First-principles data

When tetragonal Bi2 I1 O4 Tm1 (space group P4/mmm) is calculated with r2SCAN+D4, the shear modulus of elasticity is 45 GPa and the Young's modulus is 114 GPa.
In the lab, Cu (Fm-3m) shows a shear modulus of 48.3 GPa (293 K, 99.9% purity) and a Young's modulus of 117 GPa (bulk material). We ran r2SCAN+D4 on cubic copper (Cu) (space group Fm-3m) and found that its shear modulus of elasticity is 60 GPa and its Young's modulus is 162 GPa.
We ran r2SCAN on tetragonal Mo4 W5 (space group I4/mmm) and found that its shear modulus of elasticity is 146 GPa and its Young's modulus is 378 GPa.
When orthorhombic Al7 Cu24 Pt1 (space group Imm2) is calculated with r2SCAN, the shear modulus of elasticity is 56 GPa and the Young's modulus is 151 GPa.